Calculated properties

* Pb$_{2}$CdSnTe$_{4}$ (R$\bar{3}$m, no. 166): B3LYP computed band-gap energy 0.9 eV
* Hg$_{3}$ZnSe$_{3}$Te (R3m, no. 160): HSE06 hybrid DFT computed band-gap energy 0.3 eV
* RuCu8 (I4/mmm): r2SCAN+rVV10 computed band-gap energy 0.0 eV
* Rb$_{3}$TaSe$_{2}$Po$_{2}$ (Fmm2, no. 42): HSE06 hybrid DFT computed band-gap energy 2.1 eV
* Fe2Mn5CoAl4 (I4mm): BLYP computed band-gap energy 0.0 eV
* VPd3 (Pm-3m), +2.4% biaxial strain in the (111) plane: HSE06 hybrid DFT (remark: not the ground state) computed band-gap energy 0.0 eV
* HfAuZn2 (F-43m), on the lattice of HfPdZn2: rSCAN computed band-gap energy 0.0 eV
* RbSnInBr4Cl2 (C2): HISS computed band-gap energy 3.6 eV
* WCl$_{6}$ (tungsten(VI) chloride) (R$\bar{3}$, no. 148), at 2 gigapascals: TASK computed band-gap energy 2.2 eV
* Na$_{3}$ScP$_{2}$O$_{8}$ (C2/m, no. 12): r2SCAN meta-GGA computed band-gap energy 4.9 eV
* NbCoMo$_{4}$ (Cmm2, no. 35), (001) biaxial strain, ε = +0.8%: HISS computed band-gap energy 0.0 eV
* FrRbAg$_{2}$Te$_{2}$ (P$\bar{3}$m1, no. 164): r2SCANh computed band-gap energy 1.4 eV
* Ba$_{2}$GaTaO$_{6}$ (Fm$\bar{3}$m, no. 225), at the lattice parameters of Ba$_{2}$InTaO$_{6}$: HSE06 hybrid DFT computed band-gap energy 4.9 eV
* HgZnSSe (P3m1, no. 156), biaxially strained by +3% in the (0001) plane, cell otherwise fixed: HSE06 hybrid DFT computed band-gap energy 0.8 eV
* SnSi$_{3}$ (Imm2, no. 44), uniaxial strain ε = +0.8% along [001]: HSE06 hybrid DFT computed band-gap energy 0.7 eV
* BiBr$_{3}$ (bismuth(III) bromide) (C2/m, no. 12), biaxially strained by +1% in the (001) plane, cell otherwise fixed: HISS computed band-gap energy 3.8 eV
* HfWNbC$_{3}$ (I4mm, no. 107): DFT-LDA computed band-gap energy 0.0 eV
* GaAlN$_{2}$ (P4/mmm, no. 123), biaxially strained by +2% in the (100) plane, cell otherwise fixed: r2SCAN meta-GGA computed band-gap energy 1.4 eV
* ZrNbO4F (P2221): DD-r2SCANH computed band-gap energy 5.8 eV
* V$_{7}$Ge (Pm$\bar{3}$, no. 200): BEEF-vdW computed band-gap energy 0.0 eV
* Ba$_{2}$STe (R3m, no. 160): HSE06 hybrid DFT computed band-gap energy 2.5 eV
* CaCu$_{2}$Sn$_{2}$ (C2/m, no. 12): SG4 computed band-gap energy 0.0 eV
* Cd$_{5}$PbSSe$_{5}$ (R3, no. 146): DFT-LDA computed band-gap energy 0.3 eV
* NaLi2AsBr6 (R-3): r2SCAN+SOC computed band-gap energy 3.3 eV